## rhombohedral Ti₂VCN₂ in R3m
r2SCAN meta-GGA results
ρ_calc: 5.50 g cm⁻³
energy above the lowest-energy combination of other phases: 108 meV/atom
cohesive energy per atom: 6.59 eV atom⁻¹
density of states at the Fermi level: 0.48 per eV per atom